We ran RPBE on argon at the Σ9 (221)[1$\bar{1}$0] symmetric tilt grain boundary in bcc molybdenum (solute coverage of one atom per 0.89 nm²) (remark: the same calculation in r2SCAN missed its lab check) and found that its lowest segregation energy, referenced to a substitutional site in bulk Mo (negative values favour segregation) is -2.58 eV.